| Crystal | Space group | Theory | Formation energy [eV/atom] |
|---|---|---|---|
| CrVO5 | Pnma | r2SCAN+rVV10 | -2.2 |